Computed values

Formula	Symmetry	Case	Theory	Remark	Result
reaction RhCp(CO)* → Rh(Cp)* + CO* on Al/Rh-terminated RhAl(110)	-	-	RPBE//rev-vdW-DF2	-	activation barrier relative to the adsorbed reactant 0.50 eV
α-Al2O3(0001) slab with a fluorinated surface holding 15.3 F per nm²	-	reaction Al* + 3 F* + HBr(g) → Al vacancy + AlF2Br(g) + HF(g) at a top Al atom (originally bonded to 3 O and 3 F), surface area of 1.37 nm² per cell	HSE06-D3(BJ)//r2SCAN+rVV10	r2SCAN+rVV10 missed its lab check on which materials etch	ΔE_rxn per atom removed (overall reaction) 4.74 eV
alpha-quartz SiO2	P3221	B on Si's site next to Ge on Si's site, charge +1, spin 1, about C1 symmetry, nucleus: O with 1 B at 1.41 Å and 1 Si at 1.66 Å, 2.2 Å from the atom with the most spin	HSE06	HSE06, which gave the structure, may spread the hole too far	¹⁷O isotropic hyperfine coupling constant -27.1 MHz; anisotropic part b of the ¹⁷O hyperfine interaction (A∥ = a_iso + 2b) -26.2 MHz; CQ(¹⁷O) 6.16 MHz; nuclear quadrupole coupling asymmetry η 0.69; net unpaired spin inside the atomic Voronoi polyhedron 0.336 electrons; PAW-sphere s spin population of the atom 0.009 electrons
reaction RuCp2* → Ru(Cp)* + (Cp)* on Ru(0001) precovered with 5.0 O per nm²	-	in-plane cell area 1.59 nm²	optB88-vdW//rev-vdW-DF2	the same calculation in rev-vdW-DF2 missed its lab check on clean surfaces' barriers; DFT didn't follow the whole path	activation barrier relative to the adsorbed reactant 1.46 eV; TS energy vs. gas-phase reactant 0.35 eV